Calculated properties

OH-terminated amorphous HfO2 (6.7 OH nm⁻²), reaction O-H* + Si3H8 → O-SiH2(SiH3)* + SiH4, 1.19 nm² cell, gas at 10 Pa by transition-state theory on rev-vdW-DF2//r2SCAN+rVV10 (remark: this method missed its lab check on sticking probabilities; one patch of a glass that a learned potential made; with estimated vibrations) → base-10 logarithm of the unimolecular rate constant from the adsorbed state in s⁻¹ at 250 °C 0.3
pristine W(110), reaction HfCpCl3 → C5H4Cl3Hf* + H* (by C-H scission; HfCpCl3 = trichloro(cyclopentadienyl)hafnium) at a full inhibitor layer of butanethiol (bound by BuSH → C4H9S* + ½ H2; 6.1 per nm²), 1.48 nm² cell, gas at 10 Pa by transition-state theory on rev-vdW-DF2//r2SCAN+rVV10 (remark: not checked against measurements; from a constrained structure, not a true saddle; the final products' energy is unknown; the inhibitors move aside, over an unknown barrier; with estimated vibrations) → log10 of the site-normalized net reaction rate in s⁻¹ at 150 °C, with competing channels neglected -62.8, log10 of the site-normalized net reaction rate in s⁻¹ at 250 °C, with competing channels neglected -51.2, log10 of the site-normalized net reaction rate in s⁻¹ at 350 °C, with competing channels neglected -43.2
pristine Ru(0001), reaction [C5H14NSi]* + TiBr4 → Br* + [C5H14NSi]TiBr3* at a full inhibitor layer of (dimethylamino)trimethylsilane (bound by SiMe3(NMe2) → SiC5H14N* + ½ H2; 1.9 per nm²), 1.57 nm² cell by rev-vdW-DF2//r2SCAN+rVV10 (remark: not checked against measurements; from a constrained structure, not a true saddle; the top may be a constrained point on the way into the layer) → transition-state energy relative to the separated reactants -0.54 eV
TiN(100) (clean surface), MoO2Cl2 adsorbed on a full inhibitor layer of methanethiol (bound by MeSH → CH3S* + ½ H2; 6.2 per nm²), less one molecule per cell,, 1.78 nm² cell by rev-vdW-DF2//r2SCAN+rVV10 (remark: not checked against measurements) → energy change on adsorption of the intact molecule (negative if bound) -1.42 eV